Computed values

Crystal; Space group; Method; ΔEf [eV per atom]
Ta4Ge4As3Se; P4mm; r2SCAN; -0.4
OsIrAl2; Fm-3m; r2SCAN; -0.8